- IrNiHo [#74]: r2SCAN G 67 GPa, Young's modulus of elasticity 179 GPa